Calculated properties

| crystal | symmetry | system | method | remark | result |
|---|---|---|---|---|---|
| Zr₂RuIn | P4/mmm | - | AM05 | doubtful | ⟨vF⟩ 2.682 10⁵ m/s |
| CaAg2In | Fm-3m | - | LDA (VWN) | doubtful | ⟨vF⟩ 8.113 10⁵ m/s |
| GaAs | P6₃/mmc | - | AM05 | doubtful | ⟨vF⟩ 8.737 10⁵ m/s |
| InCu₃ | P6̄m2 | - | DFT (PBEsol) | - | ⟨vF⟩ 8.501 10⁵ m/s; polarization-averaged intraband plasma energy 7.101 eV; in-plane Drude plasma frequency 6.651 eV; c-axis unscreened plasma energy 7.927 eV; orientationally averaged ρλ figure of merit 10.08 10⁻¹⁶ Ω m²; resistivity–mean free path product in the basal plane 10.86 10⁻¹⁶ Ω m² |
| ZnNbPt₂ | P4/mmm | - | LAK | doubtful | ⟨vF⟩ 6.023 10⁵ m/s |
| Sc2RhPd | P4/mmm | - | HSE06 hybrid DFT | - | ⟨vF⟩ 6.573 10⁵ m/s |
| Ni2CuGa | P4/mmm | +2.25% shear strain between [110] and [001] | WC | doubtful | ⟨vF⟩ 3.828 10⁵ m/s |
| Cd2PtAg | P4/mmm | - | LAK | doubtful | ⟨vF⟩ 9.973 10⁵ m/s |
| CsCl-type MnPd | - | (001)-plane biaxial strain: +1.2% | DFT (PBEsol) | not the ground state; doubtful | ⟨vF⟩ 5.239 10⁵ m/s; ΔE vs. the undeformed cell -3.510 meV/atom |
| LuLaC2 | R-3m | on the lattice of LuLaO2 | vdW-DF-C09 | doubtful | ⟨vF⟩ 2.634 10⁵ m/s |
| MgScIrPt | P4mm | - | DFT-LDA | doubtful | ⟨vF⟩ 4.116 10⁵ m/s |
| V₂MoRu | Fm3̄m | - | rSCAN | doubtful | ⟨vF⟩ 2.855 10⁵ m/s |